| formula | space group | theory | result | observed |
|---|---|---|---|---|
| RbBa2IO6 | #11 | PBE | density 5.49 g/cm³; energy above competing phases -29 meV/atom; cohesive energy 4.17 eV/atom | - |
| Th2Rh5B4 | #69 | r²SCAN | density 10.95 g/cm³; cohesive energy 6.52 eV/atom; states at Fermi level 0.427 per eV per atom | - |
| NaPF6 (sodium hexafluorophosphate) | #163 | r²SCAN | density 2.80 g/cm³; energy above competing phases -124 meV/atom; cohesive energy 4.17 eV/atom | NaPF6 (cubic, Fm-3m): density 2.505 g/cm³ |
| MnTi2O5 | #63 | PBE | density 4.01 g/cm³; energy above competing phases 4 meV/atom; cohesive energy 6.40 eV/atom | - |
| KNi3P2 | #164 | r²SCAN | density 4.82 g/cm³; energy above competing phases 48 meV/atom; cohesive energy 4.10 eV/atom; states at Fermi level 0.31 per eV per atom | - |
| Mg2NCl (magnesium nitride chloride) | #166 | PBE | density 2.84 g/cm³; energy above competing phases 21 meV/atom; cohesive energy 3.58 eV/atom | - |
| BaMgSb | #129 | r2SCAN+rVV10 | density 4.86 g/cm³; energy above competing phases 140 meV/atom; cohesive energy 3.11 eV/atom; states at Fermi level 0.25 per eV per atom | - |
| LaYNi2O6 | #4 | r²SCAN | density 6.68 g/cm³; energy above competing phases 14 meV/atom; cohesive energy 5.93 eV/atom | - |
| HfTa4B4C | Immm | PBE | density 13.59 g/cm³; cohesive energy 7.98 eV/atom; states at Fermi level 0.20 per eV per atom | - |
| MgPtH6 | #148 | r²SCAN | density 5.41 g/cm³; energy above competing phases 62 meV/atom; cohesive energy 2.84 eV/atom | - |
| AgMnTiBr6 | #149 | r2SCAN+U+rVV10 | density 4.76 g/cm³; energy above competing phases 24 meV/atom | - |
| Ta2Rh6B | #225 | r²SCAN | density 13.32 g/cm³; energy above competing phases 1 meV/atom; cohesive energy 6.71 eV/atom; states at Fermi level 0.53 per eV per atom | - |
| MnCoGe4 | #41 | r²SCAN | density 7.18 g/cm³; energy above competing phases 154 meV/atom; cohesive energy 3.88 eV/atom; states at Fermi level 0.31 per eV per atom | - |
| Np3Ir2Ga9 | #139 | r²SCAN | density 10.64 g/cm³; energy above competing phases 105 meV/atom; cohesive energy 4.27 eV/atom; states at Fermi level 0.47 per eV per atom | - |
| Cs2KNiO3 | #11 | r²SCAN | density 4.04 g/cm³; energy above competing phases 21 meV/atom; cohesive energy 3.48 eV/atom | - |
| Na2CrAs2 | #122 | r²SCAN | density 3.56 g/cm³; energy above competing phases 108 meV/atom; cohesive energy 2.65 eV/atom; states at Fermi level 0.28 per eV per atom | - |